IrCuAl2 in Cmme / DFT-PBEsol (remark: doubtful) / phonon-limited resistivity at 300 K 26.5 μΩ cm
Hf4AgGaN2 in P-6m2 / DFT-r2SCAN / phonon-limited resistivity at 300 K 35.9 μΩ cm